Simulation summary

transition-state theory on PBEsol with r²SCAN+rVV10's prefactor predicts that a single Ga adatom on Ru(0001) (remark: the same calculation in r2SCAN+rVV10 missed its lab check on barriers) has a Γ_hop per path in the easiest direction at 25 °C of 6e+09 s⁻¹, a Γ_hop per path in the easiest direction at 100 °C of 2e+10 s⁻¹ and a Γ_hop per path in the easiest direction at 250 °C of 7.7e+10 s⁻¹.
transition-state theory on PBEsol with r²SCAN+rVV10's prefactor predicts that an isolated Ti adatom on Cu(110) under 3% biaxial compressive strain (remark: not checked against measurements; the adatom is metastable, as it's lower once it enters or rearranges the surface) has a Γ_hop per path in the easiest direction at 25 °C of 1.2e+11 s⁻¹.
transition-state theory on PBEsol with r²SCAN+rVV10's prefactor gives a single Al adatom on Mo(110) under 3% of biaxial tension (remark: not checked against measurements) a Γ_hop per path in the easiest direction at 25 °C of 53000 s⁻¹, a Γ_hop per path in the easiest direction at 100 °C of 2e+06 s⁻¹, a Γ_hop per path in the easiest direction at 250 °C of 1.3e+08 s⁻¹ and a Γ_hop per path in the easiest direction at 400 °C of 1.3e+09 s⁻¹.
transition-state theory on r²SCAN+rVV10 predicts that an isolated Al adatom on Au(111) under 1.5% biaxial compressive strain (remark: not checked against measurements) has a Γ_hop per path in the easiest direction at 25 °C of 5.1e+10 s⁻¹ and a Γ_hop per path in the easiest direction at 100 °C of 1.2e+11 s⁻¹.
transition-state theory on rev-vdW-DF2 with r²SCAN+rVV10's prefactor gives a single Pd adatom on Si(100)-(2×1):H (1 H per Si dimer atom) (remark: the same calculation in r2SCAN+rVV10 missed its lab check on barriers; the adatom is metastable, as it's lower once it enters or rearranges the surface) a Γ_hop per path in the easiest direction at 25 °C of 25000 s⁻¹, a Γ_hop per path in the easiest direction at 100 °C of 1.1e+06 s⁻¹, a Γ_hop per path in the easiest direction at 250 °C of 8e+07 s⁻¹ and a Γ_hop per path in the easiest direction at 400 °C of 8.6e+08 s⁻¹.
transition-state theory on r²SCAN+rVV10 gives a single Pd atom adsorbed on Ta(100) (remark: this method missed its lab check on barriers) a Γ_hop per path in the easiest direction at 25 °C of 8.3e-09 s⁻¹, a Γ_hop per path in the easiest direction at 100 °C of 0.00011 s⁻¹, a Γ_hop per path in the easiest direction at 250 °C of 5.3 s⁻¹ and a Γ_hop per path in the easiest direction at 400 °C of 2100 s⁻¹.
transition-state theory on rev-vdW-DF2 with r²SCAN+rVV10's prefactor gives an isolated Rh adatom on single-layer MoTe2 (remark: the same calculation in r2SCAN+rVV10 missed its lab check on barriers) a Γ_hop per path in the easiest direction at 25 °C of 0.011 s⁻¹, a Γ_hop per path in the easiest direction at 100 °C of 11 s⁻¹, a Γ_hop per path in the easiest direction at 250 °C of 27000 s⁻¹ and a Γ_hop per path in the easiest direction at 400 °C of 2.1e+06 s⁻¹.